First-principles data

At the GGA-PBEsol level, As1 In1 S1 Te2 (Imm2) shows a volume of 26.1 Å3/atom.

According to GGA-PBEsol, Pb3HgTe4 (P4/mmm) (at 2 GPa) (remark: doubtful: the average over energy may be far from the value at the Fermi level itself, and can even change the other way) has a near-Fermi-level density of states (DOS, window half-width ≈ 0.2 eV) of 0.351 states/eV per atom.

At the GGA-PBEsol level, Co4 N1 Ni4 (I4/mmm) (+2.4% uniaxial strain along [001]) shows a magnetization M of 0.84 Bohr magnetons per atom.

At the rMS-RPBEl level, Co1 Cu4 Ta1 (F-43m) (remark: doubtful: it includes the strain energy of another functional's geometry) shows an E_form of 0.10 eV/atom.

At the HSE12s level, Br4 S1 W1 (P-1) (on the lattice of WSCl4) shows a computed VBM–CBM gap of 1.81 eV.

According to GGA-PBEsol, Ag4 Au5 Sb1 (P3m1) (at 16 GPa) has a near-Fermi-level density of states (DOS, window half-width ≈ 0.2 eV) of 0.262 states/eV per atom.

At the r²SCAN level, Pt3NiZn (Cmcm) (spins ferromagnetic) shows a near-Fermi-level density of states (DOS, window half-width ≈ 0.2 eV) of 0.573 states/eV per atom, a DOS spin polarization near EF of -39.46 % and a maximum site-projected spin moment of 0.976 μ_B.

At the GGA-PBEsol level, Ti4Ir2Co4NiPtAl4 (I-42m) (+2% uniaxial strain along [001], other dimensions held) shows a near-Fermi-level density of states (DOS, window half-width ≈ 0.4 eV) of 0.641 states/eV per atom, a DOS spin polarization near EF of 14.79 %, a maximum site-projected spin moment of 0.763 μ_B, an E_strain of 3.193 meV per atom and an applied uniaxial stress (σ > 0 for tension) of 4.065 GPa.